the reactant complex of the gas-phase protolysis W((CH3)3CN)2(N(CH3)2)2 + CH3OH → W((CH3)3CN)2(N(CH3)2)(CH3O) + HN(CH3)2 (S = 0) was studied in ωB97X-D3(BJ), where its r(W–N) of the scissile bond equals 1.98 Å, its Mayer bond order for the tungsten–nitrogen bond that undergoes cleavage in the reaction equals 0.95, its r(H–O) of the scissile bond equals 0.97 Å, its Mayer bond order for the hydrogen–oxygen bond that undergoes cleavage in the reaction equals 0.92, its W–O separation for the bond created by the reaction equals 3.81 Å and its Mayer bond order of the new W–O bond made by the reaction equals 0.04.